Within r2SCAN+rVV10, rhombohedral IrLa₂Te (space group R3̄m) is found to have an absorption of a small sphere in water (400 to 700 nm) of 7.9 μm²/μm³ and an absorption of a small sphere in water (700 to 1350 nm) of 7.0 μm²/μm³.
tetragonal Au₄BiPd₃ (space group I4/mmm) was studied in DFT (r2SCAN), where its absorption of a small sphere in water (400 to 700 nm) equals 17 μm²/μm³ and its absorption of a small sphere in water (700 to 1350 nm) equals 3.8 μm²/μm³.
Within DFT (r2SCAN), monoclinic InIrSr (space group C2/m) is found to have an absorption of a small sphere in water (400 to 700 nm) of 16 μm²/μm³ and an absorption of a small sphere in water (700 to 1350 nm) of 7.5 μm²/μm³.
Within DFT (r2SCAN), hexagonal InLu₂ (space group P6₃/mmc) is found to have an absorption of a small sphere in water (400 to 700 nm) of 21 μm²/μm³ and an absorption of a small sphere in water (700 to 1350 nm) of 4.1 μm²/μm³.
Pd2CuIn (space group Pmmn) was studied in DFT (r2SCAN), where its absorption of a small sphere in water (400 to 700 nm) equals 27 μm²/μm³ and its absorption of a small sphere in water (700 to 1350 nm) equals 5.1 μm²/μm³.
Within r2SCAN+rVV10, orthorhombic Bi₂In₂Sr (space group Cmcm) is found to have an absorption of a small sphere in water (400 to 700 nm) of 13 μm²/μm³ and an absorption of a small sphere in water (700 to 1350 nm) of 4.0 μm²/μm³.
Within DFT (r2SCAN), orthorhombic Mg₂Pt₂Y (space group Cmc2₁) is found to have an absorption of a small sphere in water (400 to 700 nm) of 23 μm²/μm³ and an absorption of a small sphere in water (700 to 1350 nm) of 4.6 μm²/μm³.
Within DFT (r2SCAN), tetragonal Cu₂HfTiZr₂ (space group P4mm) is found to have an absorption of a small sphere in water (400 to 700 nm) of 14 μm²/μm³ and an absorption of a small sphere in water (700 to 1350 nm) of 4.5 μm²/μm³.
orthorhombic GaHf (space group Cmcm) was studied in DFT (r2SCAN), where its absorption of a small sphere in water (400 to 700 nm) equals 16 μm²/μm³ and its absorption of a small sphere in water (700 to 1350 nm) equals 6.9 μm²/μm³.
Within DFT (r2SCAN), monoclinic C₂NSc₆Se₃ (space group C2/m) is found to have an absorption of a small sphere in water (400 to 700 nm) of 10 μm²/μm³ and an absorption of a small sphere in water (700 to 1350 nm) of 4.3 μm²/μm³.
Within DFT (r2SCAN), SrAuZn3 (space group I4mm) is found to have an absorption of a small sphere in water (400 to 700 nm) of 22 μm²/μm³ and an absorption of a small sphere in water (700 to 1350 nm) of 3.4 μm²/μm³.
Within DFT (r2SCAN), tetragonal HfIn₃Pt₁₂ (space group P4/mmm) is found to have an absorption of a small sphere in water (400 to 700 nm) of 11 μm²/μm³ and an absorption of a small sphere in water (700 to 1350 nm) of 3.5 μm²/μm³.
La6CP2Se3 (space group C2/m) was studied in r2SCAN+rVV10, where its absorption of a small sphere in water (400 to 700 nm) equals 8.5 μm²/μm³ and its absorption of a small sphere in water (700 to 1350 nm) equals 15 μm²/μm³.
Within DFT (r2SCAN), orthorhombic Al₂ScZr₅ (space group Pbam) is found to have an absorption of a small sphere in water (400 to 700 nm) of 15 μm²/μm³ and an absorption of a small sphere in water (700 to 1350 nm) of 4.2 μm²/μm³.
tetragonal CaP₂PdRh (space group I4̄m2) was studied in DFT (r2SCAN), where its absorption of a small sphere in water (400 to 700 nm) equals 18 μm²/μm³ and its absorption of a small sphere in water (700 to 1350 nm) equals 5.4 μm²/μm³.
tetragonal BiPd₅Se₂ (space group I4/mmm) was studied in r2SCAN+rVV10, where its absorption of a small sphere in water (400 to 700 nm) equals 17 μm²/μm³ and its absorption of a small sphere in water (700 to 1350 nm) equals 6.5 μm²/μm³.
tetragonal HgMg₃Pt₂ (space group P4/mmm) was studied in DFT (r2SCAN), where its absorption of a small sphere in water (400 to 700 nm) equals 18 μm²/μm³ and its absorption of a small sphere in water (700 to 1350 nm) equals 2.7 μm²/μm³.
orthorhombic InPRu₂ (space group Pmmn) was studied in DFT (r2SCAN), where its absorption of a small sphere in water (400 to 700 nm) equals 11 μm²/μm³ and its absorption of a small sphere in water (700 to 1350 nm) equals 5.6 μm²/μm³.
Within DFT (r2SCAN), tetragonal CuIn₂Ti (space group P4/mmm) is found to have an absorption of a small sphere in water (400 to 700 nm) of 12 μm²/μm³ and an absorption of a small sphere in water (700 to 1350 nm) of 6.2 μm²/μm³.
Mg7Ga5Sn (space group Imm2) was studied in DFT (r2SCAN), where its absorption of a small sphere in water (400 to 700 nm) equals 6.5 μm²/μm³ and its absorption of a small sphere in water (700 to 1350 nm) equals 1.5 μm²/μm³.
Within DFT (r2SCAN), MgNi3Rh3P4 (space group P-6m2) is found to have an absorption of a small sphere in water (400 to 700 nm) of 15 μm²/μm³ and an absorption of a small sphere in water (700 to 1350 nm) of 5.3 μm²/μm³.
Within DFT (r2SCAN), tetragonal AsCoNSr₂ (space group P4/mmm) is found to have an absorption of a small sphere in water (400 to 700 nm) of 15 μm²/μm³ and an absorption of a small sphere in water (700 to 1350 nm) of 9.1 μm²/μm³.
tetragonal P₄Ta₅ (space group I4/m) was studied in DFT (r2SCAN), where its absorption of a small sphere in water (400 to 700 nm) equals 14 μm²/μm³ and its absorption of a small sphere in water (700 to 1350 nm) equals 4.9 μm²/μm³.
tetragonal CuPt₆Y (space group P4/mmm) was studied in DFT (r2SCAN), where its absorption of a small sphere in water (400 to 700 nm) equals 13 μm²/μm³ and its absorption of a small sphere in water (700 to 1350 nm) equals 4.2 μm²/μm³.